Simulation summary

formula  space group  theory  remark  result
Y3Ir3Sn  Cmcm  MACE-MPA-0 (machine-learned potential)  -  B_0 109 GPa
monoclinic La2YIn3Te6  #12  SCAN  doubtful: it includes the strain energy of another functional's geometry  formation enthalpy -1.15 eV atom⁻¹
Pb2BiNbO6  C2/m  hybrid DFT (HSE06)  -  E_onset (α = 10 μm⁻¹) 3.814 eV; reflectance at 589 nm 18.83 %; n at 589 nm 2.533; extinction coefficient at 589 nm 0.000; n at 193 nm 2.311; extinction coefficient at 193 nm 1.648
trigonal HgPbSe  #156  DFT (r2SCAN)  -  electron band mass 0.21 mₑ